Computed values

boron nitride (BN) [F-43m], (110)-oriented surface, t_film = 5.1 Å / LAK / EA 3.4 eV [experiment: BN (cubic, F-43m): electron affinity -0.3 eV]